Calculated properties

Compound  Space group  Case  Theory  Remark  Result
Zr2N  P42/mnm, tetragonal  -  DFT-r2SCAN  -  density 6.74 g/cm³; energy above competing phases -34 meV/atom; cohesive energy 6.77 eV/atom; states at Fermi level 0.43 per eV per atom
hexagonal Mg(0001)/tetragonal Ti5Si4(001)  -  -  r2SCAN+rVV10  -  work of separation 2.00 J/m²; shortest distance across 2.63 Å; contact potential -0.514 eV
GaAs/AlAsP (P fraction 0.125) grown on GaAs(001)  -  -  HSE06 + spin-orbit coupling  -  electron barrier from the first layer into the second 0.0344 eV; hole barrier from the first layer into the second 0.635 eV; calculated first layer's gap 1.30 eV; calculated second layer's gap 1.97 eV
hexagonal Mg(10-10)/orthorhombic W2C(111), coincidence cell 3  -  -  r2SCAN+rVV10  -  work of separation 3.01 J/m²; shortest distance across 2.20 Å; contact potential -0.841 eV
tetragonal Sr2Nb5O9(001)/TiSi2(010) [Fddd]  -  -  r2SCAN+rVV10  -  work of separation 1.34 J/m²; shortest distance across 2.07 Å; contact potential -1.53 eV
In0.25Al0.625Ga0.125Sb/In0.625Ga0.375As0.5625Sb0.4375 grown on InAs0.5625Sb0.4375(001)  -  -  HSE06 + spin-orbit coupling  a layer has next to no gap  electron barrier from the first layer into the second -1.15 eV; hole barrier from the first layer into the second -0.0821 eV; calculated first layer's gap 1.20 eV; calculated second layer's gap -0.0309 eV
Ba3La4O9  R3, rhombohedral  -  DFT-r2SCAN  -  strain at the best match to Si(111) that keeps its symmetry 4.8 %; smallest cell that fits Si(111) within 2% 244 Å²; strain at the best simple match to Si(111) that keeps its symmetry 4.8 %; strain at the best simple match to Si(111) 4.8 %
trigonal GeO2(10-10) on top of tetragonal Ca3BN3(110)  -  -  r2SCAN+rVV10 with HSE06 band edges  -  valence offset (film less substrate) -4.46 eV
orthorhombic Ru2Si(001)/monoclinic La2Si2O7(011)  -  -  r2SCAN+rVV10  -  shortest distance across 1.84 Å; interface dipole 3.15 eV
rock-salt TbAs(100)/cubic Ge(100)  -  -  r2SCAN+rVV10  -  shortest distance across 2.54 Å; interface dipole -0.615 eV
cubic Co2MnSi(110)/monoclinic Pb2O3(100)  -  -  r2SCAN+rVV10  this method failed a lab check: work of separation  work of separation 2.32 J/m²
tetragonal Sn(110)/tetragonal BaZrN2(001)  -  -  r2SCAN+rVV10  this method failed a lab check: work of separation  work of separation 1.11 J/m²
ordered Mg0.25Zn0.75Se  I-42m, tetragonal  -  DFT-r2SCAN  -  shear modulus 26 GPa; Young's modulus 68 GPa
Bi2TeS2  R3m, rhombohedral  -  r2SCAN+D4  -  volume 29.1 Å³/atom
cubic GaSb(111)A on top of tetragonal BaSe3(100)  -  -  r2SCAN+rVV10 with HSE06 band edges  -  valence offset (film less substrate) 0.761 eV; conduction offset (film less substrate) -0.482 eV
P63/mmc NiSb(10-11) on P4/nmm AgLaOS(102)  -  -  r2SCAN+rVV10  -  shortest distance across 2.04 Å; interface dipole 1.07 eV
orthorhombic SrSi6N8(010)/rhombohedral InBO3(10-14)  -  -  r2SCAN+rVV10  -  work of separation 2.42 J/m²; shortest distance across 1.72 Å; interface dipole 0.104 eV
1L-PtTe2/1L-MoSeTe  -  -  r2SCAN+rVV10  -  binding energy 15.5 meV/Å²; spacing 3.85 Å; interface dipole 0.133 eV
fcc Cu(100)/cubic BaO(100)  -  -  r2SCAN+rVV10 with HSE06 band edges  this method failed a lab check: a barrier's change between two metals on one substrate  electron barrier 0.951 eV; hole barrier 2.28 eV
TiNb2C2  C2/c  (10-1) surface  DFT-r2SCAN  -  work function 3.84 eV
cubic CaS(100)/hexagonal LaBr3(10-11)  -  -  r2SCAN+rVV10  -  work of separation 0.358 J/m²; shortest distance across 2.81 Å; interface dipole -1.00 eV
orthorhombic Mo2C(010)/tetragonal FePt(101)  -  -  r2SCAN+rVV10  -  work of separation 4.18 J/m²; shortest distance across 1.98 Å; contact potential -0.323 eV
AlAs/Al0.5625Ga0.4375As0.5625P0.4375 grown on AlAs0.8125P0.1875(001)  -  -  HSE06 + spin-orbit coupling  -  electron barrier from the first layer into the second 0.0597 eV; hole barrier from the first layer into the second -0.0833 eV; calculated first layer's gap 1.94 eV; calculated second layer's gap 1.91 eV
1L-MoTe2/1L-WSeTe  -  -  r2SCAN+rVV10 with HSE06 band edges  this method failed a lab check: barrier for holes  hole barrier from the lower sheet into the upper 0.371 eV
rhombohedral Tl2O(0001) on top of TiO2(100) [P42/mnm]  -  -  r2SCAN+rVV10 with HSE06 band edges  -  valence offset (film less substrate) 2.60 eV; conduction offset (film less substrate) 0.188 eV
P31c Si3N4(10-10) on P42/nmc Zn3P2(100)  -  -  r2SCAN+rVV10 with HSE06 band edges  -  valence offset (film less substrate) -1.50 eV; conduction offset (film less substrate) 3.47 eV
cubic FeRh(100)/cubic NaBr(100)  -  -  r2SCAN+rVV10  -  shortest distance across 2.88 Å; interface dipole 1.53 eV
fcc Ni(111)/rhombohedral Al2O3(0001)  -  -  r2SCAN+rVV10  -  shortest distance across 2.58 Å; interface dipole 0.308 eV
1L-GeI2/1L-PtO2  -  -  r2SCAN+rVV10 with HSE06 band edges  this method failed a lab check: barrier for holes  hole barrier from the lower sheet into the upper -1.83 eV
monoclinic Ir4Si5(001)/hexagonal NbN(10-10)  -  -  r2SCAN+rVV10  -  work of separation 2.58 J/m²; shortest distance across 1.72 Å; contact potential -1.26 eV
Im-3m Ta(110) on Pna21 ZnCl2(110), fit 3  -  -  r2SCAN+rVV10 with HSE06 band edges  this method failed a lab check: a barrier's change between two metals on one substrate  electron barrier 1.21 eV; hole barrier 4.36 eV
cubic Mg2Sn(110)/cubic BaTe(100)  -  -  r2SCAN+rVV10  -  work of separation 0.460 J/m²; shortest distance across 2.94 Å; interface dipole 1.10 eV